DFT results

Crystal  Space group  Theory  Theoretical energy band gap [eV]  experiment
LiF (lithium fluoride)  #225  dielectric-dependent hybrid r2SCAN  16.02  band gap 13.6 eV (direct, at zone centre)
AlN (aluminum nitride)  #186  dielectric-dependent hybrid r2SCAN  6.71  AlN (phase not stated): band gap 6.2 eV (298 K, second group's measurement, ±0.1 eV, optical absorption)